Calculations on Cu2ICl (No. 115) with SevenNet-0 (machine-learned potential) (remark: doubtful: the cell and its end members may not have kept one structure) yield an energy of mixing from CuI and CuCl in the F-43m structure of 15.57 meV/atom.
Calculations on the Si_Sn defect in Sn2Pd4Ca3 (No. 12) (1 of 8 replaced) with r²SCAN+SOC (remark: doubtful: it includes the strain energy of another functional's geometry) yield a substitution energy of 0.09 eV.
Calculations on the Ru_Rh defect (site 1 of 2) in Rh3Ir (No. 139) (1 of 24 replaced) with DFT-r2SCAN yield a lattice constant a of 3.807 Å, a lattice constant c of 7.625 Å, a mean distance from the doped site to its 12 nearest neighbours of 2.682 Å and a change in volume per atom of -0.041 %.
Calculations on the Ti_Al defect (site 1 of 2) in D022 tantalum trialuminide (No. 139) (with 6.67% titanium) with optPBE-vdW yield a density of states within about 0.4 eV of the Fermi level of 0.293 states/eV per atom.
With DFT-PBEsol, we obtain for the (110) surface of NaCoF3 (Cmcm) (11.4 Å film) (remark: doubtful: the cell isn't fully relaxed) a magnetic moment of 0.60 μB/atom.
With DFT-HSE06, we obtain for Al4Ta7ZrC4 (No. 8) (remark: doubtful: it includes the strain energy of another functional's geometry) a formation energy of -0.69 eV/atom.
With GFN1-xTB (tight binding), we obtain for the neutral Va_Ge defect (site 4 of 11) in SnGe11Si4 (No. 1) (32-atom supercell) a density of states within about 0.4 eV of the Fermi level of 0.243 states/eV per atom.
With EAM (force field), we obtain for NiPt2Co (No. 25) a volume of 12.8 Å³/atom.
Calculations on the (110) surface of La5As4Bi (I4/mmm) (6.2 Å film) with DFT-HSE06 yield an ionization potential of 3.89 eV.
Calculations on the (001) ZnSr2Ba2 surface (No. 139) (13.4 Å slab) with DFT-r2SCAN yield a density of states within about 0.2 eV of the Fermi level of 1.278 states/eV per atom.
With rVV10, we obtain for PdSe6Cl2 (No. 14) a computed widest gap near the Fermi level of 0.875 eV and a computed gap between filled and empty levels of 0.875 eV.
With DFT-r2SCAN, we obtain for the (001) MoTi3C3 surface (No. 63) (6.4 Å slab) a surface energy of 1.88 J/m2.
With DFT-r2SCAN, we obtain for the (0001) GaCo2Ge2 surface (No. 164) (18.9 Å slab) a mean distance to the nearest neighbour of 2.378 Å, a distance between the film's outermost nuclei of 17.41 Å and a shortest distance between two atoms of 2.331 Å.
With DFT-r2SCAN, we obtain for the (110) Al3Ni2Mn surface (No. 123) (5.9 Å slab) a density of states within about 0.2 eV of the Fermi level of 0.551 states/eV per atom, a spin polarisation near the Fermi level of -28.24 % and a largest spin moment on one atom of 3.562 μB.
With MS2, we obtain for SnPbSeTe (No. 25) a volume of 29.9 Å³/atom.
With DFT (LDA), we obtain for PdPt2Ca3Sr (No. 160) (remark: doubtful: it includes the strain energy of another functional's geometry) a formation energy of -0.74 eV/atom.
With DFT-r2SCAN, we obtain for the (010) Rh5Cr surface (No. 65) (5.6 Å slab) a mean distance to the nearest neighbour of 2.602 Å, a distance between the film's outermost nuclei of 3.572 Å and a shortest distance between two atoms of 2.602 Å.
With HISS+SOC, we obtain for TiGeTe4 (Cmc21) a computed band gap of 0.83 eV.
With HISS, we obtain for Ti substituting for Fe in MnFe2Si (Fm-3m) (1 in 16) a density of states within about 0.4 eV of the Fermi level of 0.278 states/eV per atom, a spin polarisation near the Fermi level of -31.56 %, a net spin moment of the cell of 60.64 μB and a largest spin moment on one atom of 3.746 μB.
With DFT-r2SCAN, we obtain for the neutral Ca_i defect in Pt6CaB2 (No. 162) (27-atom supercell) a density of states within about 0.4 eV of the Fermi level of 0.284 states/eV per atom.
Calculations on the neutral Va_Te defect in Pt2S2SeTe (No. 10) (24-atom supercell) with r²SCAN+rVV10 yield a mean outward shift of the defect site's first shell of neighbours of 0.018 Å and a largest shift of a host atom of 0.062 Å.
With DFT (LDA), we obtain for the (110) GaIr4Sc5 surface (No. 123) (6.8 Å slab) a work function of 3.89 eV.
With DFT-HSE06, we obtain for SrMgAg2In2 (P-3m1) a density of states within about 0.2 eV of the Fermi level of 0.361 states/eV per atom.
With DFT-r2SCAN, we obtain for the Br_Te defect in Pd2Te3 (No. 167) (1 of 18 replaced) (remark: doubtful: it relaxed to a cell whose proportions differ from the given one's by over 8%) a substitution energy of -0.16 eV.
With DFT-PBEsol, we obtain for the (001) PdPt2Fe3 surface (No. 10) (19.6 Å slab) a mean distance to the nearest neighbour of 2.624 Å, a distance between the film's outermost nuclei of 17.36 Å and a shortest distance between two atoms of 2.585 Å.
With BEEF-vdW, we obtain for the neutral H_i defect in InSc4YN6 (No. 164) (relative to the pure elements, supercell of 36 atoms) (remark: doubtful: it includes the strain energy of another functional's geometry) a formation energy of 1.06 eV.
Calculations on the (10-11) In4Rh3 surface (No. 166) (11.5 Å slab) with DFT-r2SCAN yield a mean distance to the nearest neighbour of 2.672 Å, a distance between the film's outermost nuclei of 10.52 Å and a shortest distance between two atoms of 2.617 Å.
Calculations on In substituting for Bi in Ba3BiO (Pm-3m) (1 in 8) with DFT (LDA) (remark: doubtful: it includes the strain energy of another functional's geometry) yield a substitution energy of 0.82 eV.
With DFT-HSE06, we obtain for the Mo_Si defect in CdI2-type silicon(IV) sulfide (1 of 9 replaced) a computed gap between filled and empty levels of 0.969 eV, a net spin moment of the cell of 2 μB and a largest spin moment on one atom of 1.424 μB.
Calculations on the I_Te defect in Ga2S2Te (No. 109) (1 of 6 replaced) with BEEF-vdW (remark: doubtful: it includes the strain energy of another functional's geometry) yield a substitution energy of 0.86 eV.
Calculations on Ni substituting for Li in LiH3NI (P21) (1 in 12) with r²SCANh yield a computed widest gap near the Fermi level of 2.618 eV, a computed gap between filled and empty levels of 2.618 eV, a net spin moment of the cell of 1 μB and a largest spin moment on one atom of 0.937 μB.
With AM05, we obtain for the (110) Al4ScY3 surface (No. 123) (7.4 Å slab) a work function of 3.22 eV.